Simulation summary

crystal  space group  system  method  result
Cu2HgSnSe3S  Cm  -  r2SCAN meta-GGA  theoretical density 6.232 g cm⁻³; mean nearest-neighbour (NN) spacing 2.400 Å; cell parameter a 8.187 Å; b-axis lattice constant 8.204 Å; unit-cell parameter c 6.979 Å; angle between the a and c axes of the conventional cell 125.6 degrees
orthorhombic MnFe₃Co₂  Cmmm  -  HSE06 hybrid DFT  theoretical band-gap energy 0.00 eV
Sc3PtZn3Si2  P-62m  (10-10) surface, 22.5 Å film  DFT-LDA  electron work function 3.22 eV
orthorhombic Ti₂Pd₃  Cmcm  (0 1 0) surface, 4.7-Å-thick slab  HSE06 hybrid DFT  electron work function 4.37 eV